Calculated properties

We ran LAK on LiCu$_2$Si (space group Fm$\bar{3}$m) (after r2SCAN structural relaxation) and found that its ballistic conductance per unit area across the (001) plane is 0.806 ×10¹⁵ S/m², its ballistic conductance per unit area across the (110) plane is 0.810 ×10¹⁵ S/m² and its ballistic conductance per unit area across the (111) plane is 0.835 ×10¹⁵ S/m².

When dissociative electron capture by gaseous CClBrI$_2$ to give CClBrI⁻ and atomic iodine is calculated with B2GP-PLYP-D3(BJ)//ωB97X-D3(BJ) (remark: not checked against measurements), the 0 K thermochemical limit for the reaction is -0.55 eV.

We ran r²SCAN+rVV10 on an R-type MoS$_2$ homobilayer switching from AbA BcB to AbA CaC stacking by interlayer sliding (8 GPa pressure applied perpendicular to the layers, first letter is the lowest site, anion sites in capitals) (remark: this method missed its lab check) and found that its domain wall width w$_{shear}$ (FK model) is 2.11 nm.

When the surface step CH$_3$C* + O* → CH$_2$C* + OH* on the (111) face of molybdenum is calculated with RPBE//rev-vdW-DF2 (remark: not checked against measurements), the reaction energy with each species adsorbed separately is 0.10 eV.

When an O atom (bonded to 3 In; 3.07 Å from the defect) (the higher in shift of 2 such) at interstitial H (charge -1; as H on metal; nearest metals In at 1.9 Å, In at 2.0 Å, Ga at 3.0 Å, In at 3.1 Å and In at 3.4 Å) in amorphous In-Ga mixed oxide with a molar In-to-Ga ratio of 3:1 is calculated with r²SCAN (remark: not checked against measurements; a learned potential made the glass; usually not the lowest form at this charge; includes a lasting rearrangement of the glass; without the cell's charged background, about 0.2 eV higher per unit of positive charge; with the core hole its sign may differ), the initial-state chemical shift of the O 1s binding energy from its mean in the defect-free film is -0.07 eV and the O 1s binding energy shift without final-state effects, relative to the same atom in the absence of the defect is 0.28 eV.

We ran r²SCAN on r²SCAN+rVV10 geometries on a surface Si atom (bonded to 2 Si and 3 Ti, and to C of the adsorbate; 0.1 Å above the adsorbate-free surface's top heavy atom) beside intact adsorbed CO on clean (001) face of TiSi$_2$ in the C54 structure (adsorbate coverage of 0.64 per nm²) (remark: the thin slab distorts; the surface is metastable, as it has a lower form) and found that its Bader atomic charge q(Si) in the electronic ground state is 0.29 e and its atoms-in-molecules (AIM) charge on Si with the core vacancy present and its charge counted is -0.39 e.

We ran rev-vdW-DF2 on r²SCAN+rVV10 geometries on Sb on free-standing divacancy graphene (remark: not checked against measurements; leaving the opening costs more) and found that its activation energy for penetration of the sheet from the site where it lands is 1.07 eV.

When Ru_4 cluster on the bare WC(0001) surface with W as the outermost layer (lowest-energy isomer identified, without surface reaction) is calculated with r²SCAN+rVV10 (remark: this method missed its lab check; a larger cell may hold a lower, longer shape), the island binding energy per atom with respect to well-separated adatoms (> 0 if bound) is 0.24 eV, the dissociation energy for loss of one atom as an isolated adatom is 0.27 eV, the formation energy per atom relative to the bulk metal is 0.46 eV, the binding energy per atom relative to free atoms (positive = bound) is 6.21 eV and the binding energy relative to separate adsorbed clusters of 2 and 2 atoms (positive if bound) is 0.52 eV.

We ran HSE06 on r²SCAN geometries on an O atom (bonded to 1 In and 2 Ga at 1.82 to 2.20 Å) in amorphous phase of In-Ga-Zn-O with 3:1:2 cation stoichiometry (no defects, quench #7) (remark: such values missed their lab check; a learned potential made the glass) and found that its C_Q(¹⁷O) is 5.20 MHz.

When N$_2$H$_4$(a) → NH$_2$NH(a) + H(a) on HfN(100)-Hf/N is calculated with harmonic transition-state theory on rev-vdW-DF2 (remark: this method missed its lab check on barriers; the program warned about an electronic state; the barrier may be too low, as DFT didn't follow the whole path), the log₁₀ of the forward rate constant k$_f$ (s⁻¹) at 200 °C is 7.0, the log₁₀ of the forward rate constant k$_f$ (s⁻¹) at 300 °C is 8.0, the log₁₀ of the forward rate constant k$_f$ (s⁻¹) at 400 °C is 8.7 and the log10 of the backward rate constant in site⁻¹ s⁻¹ at 300 °C and unit coverages is -0.5.

We ran PBEsol (partly with r²SCAN force constants) + T-matrix and Boltzmann transport on Cr substituting for Al in aluminium nitride (charge state +1, 2 unpaired electrons, free-carrier scattering neglected, defect concentration 1 × 10²⁰ cm⁻³) (remark: the same calculation in r2SCAN missed its lab check on dopants that give free carriers; leaves out scattering by the defect's spin or reorientation) and found that its mean phonon-defect scattering rate at 2 THz (mass perturbation only) is 0.13 ns⁻¹, its mean phonon-defect scattering rate at 3 THz (mass perturbation only) is 0.77 ns⁻¹, its mean phonon-defect scattering rate at 4 THz (mass perturbation only) is 3.3 ns⁻¹, its mean phonon-defect scattering rate at 6 THz (mass perturbation only) is 48 ns⁻¹, its mean phonon-defect scattering rate at 8 THz (mass perturbation only) is 42 ns⁻¹ and its mean phonon-defect scattering rate at 12 THz (mass perturbation only) is 33 ns⁻¹.

We ran r²SCAN with semicore states on an O atom (bonded to 1 Ga and 2 Zn at 1.83 to 2.01 Å) in amorphous Ga-Zn mixed oxide with a molar Ga-to-Zn ratio of 1:2 (no defects, quench #2) (remark: such values missed their lab check; a learned potential made the glass) and found that its C_Q(¹⁷O) is 3.92 MHz.

When interstitial K in elemental silicon (q = +1, without phonon-carrier scattering) is calculated with PBEsol (partly with r²SCAN force constants) + T-matrix and Boltzmann transport (remark: the same calculation in r2SCAN missed its lab check on dopants that give free carriers), the κ$_{ph}$ (T = 300 K, n$_{def}$ = 1 × 10¹⁷ cm⁻³) is 131 W/(m K), the κ$_L$ at 300 K with 1 × 10¹⁸ defects/cm³ is 130 W/(m K), the lattice thermal conductivity at 300 K for a defect concentration of 1 × 10¹⁹ cm⁻³ is 118 W/(m K), the lattice heat conductivity for 1 × 10²⁰ defects per cubic centimetre at 300 K is 76.4 W/(m K) and the lattice part of the thermal conductivity at 300 K with 1 × 10²¹ defects per cm³ is 33.2 W/(m K).

We ran PBEsol (partly with r²SCAN force constants) + T-matrix and Boltzmann transport on Fe substituting for In in indium monophosphide (neutral charge state, spin moment 5 μ$_B$, defect density 1×10²⁰ cm⁻³) (remark: the same calculation in r2SCAN missed its lab check; leaves out scattering by the defect's spin or reorientation) and found that its mean phonon-defect scattering rate at 0.5 THz (mass perturbation only) is 0.015 ns⁻¹, its mean phonon-defect scattering rate at 1 THz (mass perturbation only) is 0.32 ns⁻¹, its mean phonon-defect scattering rate at 1.5 THz (mass perturbation only) is 2.9 ns⁻¹, its mean phonon-defect scattering rate at 2 THz (mass perturbation only) is 20 ns⁻¹ and its mean phonon-defect scattering rate at 3 THz (mass perturbation only) is 45 ns⁻¹.

When a Ru atom (in C2HO3Ru; bonded to 2 C and O, and to 2 O of the surface) of the adsorbed product of the step O-Ru(C5H5)(CO)2* + H2O → O-Ru(OH)(CO)2* + CpH (earlier: RuCpEt(CO)2 binds at O-H and loses Et as C2H6) on α-cristobalite SiO$_2$ (101) with silanol number α$_{OH}$ = 4.9 nm⁻² (single silanols) (adsorbate coverage of 0.61 per nm²) is calculated with r²SCAN ΔSCF on r²SCAN+rVV10 geometries (remark: its lab check passed, but had no case like this; its calibration, in a metal, may not carry over; the product may have lower forms; less sure for a transition metal in a compound), the Ru 3d5/2 core ionization energy (relative to the vacuum level of the surface with no adsorbate, calibrated using one experimental peak) is 289.47 eV.

We ran ωB97X-D3(BJ) on an intermediate in the gas-phase ligand-exchange reaction MoF$_6$ + TiCl$_4$ → MoClF$_5$ + TiCl$_3$F (on the singlet surface, new bonds made with the old ones still present) and found that its S − S(separated reactants) at 298 K and 1 bar is -146.5 J/(mol K) and its sum of Hirshfeld charges on the atoms of the first reactant is -0.02 e.

When (1,3-cyclohexadiene)(methylcyclopentadienyl)iridium adsorbed on hydroxylated α-Al2O3(0001), with 15.3 bridging OH per nm² (coverage 0.73 × 10¹⁴ cm⁻², molecular state) is calculated with RPBE-D3//r²SCAN+rVV10 (remark: not checked against measurements), the adsorption energy, defined as E(adsorbate/surface) − E(surface) − E(free adsorbate) is -0.95 eV.

We ran optB88-vdW//rev-vdW-DF2 on CO on Ir(211) (remark: the same calculation in rev-vdW-DF2 missed its lab check) and found that its energy of adsorption (negative = exothermic) is -2.40 eV and its E$_{form}$ (ref. CH$_4$(g), H$_2$O(g), H$_2$(g)) is 0.23 eV.

When a pair of neutral Ar and Hf atoms in vacuum (zero of energy at infinitely separated atoms, lowest electronic state obtained) is calculated with scalar-relativistic Hartree-Fock (remark: not checked against measurements), the interatomic potential at 0.3 Å is 7540.3 eV, the interatomic potential at 0.35 Å is 5030.3 eV, the interatomic potential at 0.4 Å is 3477.1 eV, the interatomic potential at 0.45 Å is 2442.3 eV, the interatomic potential at 0.5 Å is 1745.1 eV and the interatomic potential at 0.6 Å is 956.0 eV.

When elemental rhodium (space group Fm$\bar{3}$m) (under equibiaxial tensile strain in the (111) plane, relaxed along the normal) is calculated with RPBE (remark: past the first instability in r2SCAN), the true stress averaged over the two in-plane directions at ε$_{biax}$ = 10% is 27.5 GPa, the true stress averaged over the two in-plane directions at ε$_{biax}$ = 12% is 28.8 GPa, the true stress averaged over the two in-plane directions at ε$_{biax}$ = 14% is 29.1 GPa and the true stress averaged over the two in-plane directions at ε$_{biax}$ = 16% is 28.5 GPa.

We ran optB88-vdW//rev-vdW-DF2 on the reaction Ni(iPr-dad)2(g) + 2 SiH3CH3(g) → NiSi2(s) + 8/3 CH3C(CH2)NH2(g) + 4/3 CH2CNH(g) + 11/3 C2H4(g) + 10/3 H2(g) (iPr-dad: 1,4-diisopropyl-1,4-diazabutadiene) (remark: this method missed its lab check, putting depositions too far uphill) and found that its ΔE$_{rxn}$ (electronic) is 5.70 eV, its ΔG$_{rxn}$ (200 °C, each gas at 1 bar) is -0.95 eV, its ΔG$_{rxn}$ (300 °C, each gas at 1 bar) is -2.20 eV and its ΔG$_{rxn}$ (400 °C, each gas at 1 bar) is -3.44 eV.

When a structurally rearranged OH-functionalized amorphous InGaZnO$_4$ surface following OH-to-Cl ligand exchange at 5.2 nm⁻² (in-plane supercell area: 1.16 nm2) is calculated with r²SCAN+rVV10 (remark: a rebuilt layer, which a real surface needn't reach; one patch of a glass that a learned potential made), the Bader charge state (average net charge) of newly added Cl attached to 1 Ga is -0.59 e and the average Cl–Ga bond length of added Cl bonded to 1 Ga is 2.126 Å.

We ran r²SCAN+rVV10 on a tetragonal PbTiO$_3$(001) thin film (space group P4mm) with platinum (001) top and bottom electrodes shorted together (16 cation planes thick, ending in TiO2 below and PbO above, fcc Pt strained to fit the film, abrupt single-domain model, polarized toward the top interface) (remark: not checked against measurements) and found that its out-of-plane E-field in the film (negative if depolarizing) is -0.2 MV/cm.

When the (130) surface of ScSi (space group Cmcm) (outer planes as cut: Sc/Sc/Si/Si at depths of 0.0/0.4/0.8/2.1 Å, axes: 4.0 × 9.9 × 3.7 Å) is calculated with r²SCAN+rVV10//rev-vdW-DF2 (remark: not checked against measurements), the electron work function is 3.31 eV.